First-principles data

formula; symmetry; functional; elastic Debye temperature θ_D [K]
NbPb2; Fddd, no. 70; r2SCAN; 219.2
Ag2Ga2GeO6; C2/m, no. 12; MACE-MPA-0 (machine-learned potential); 363.3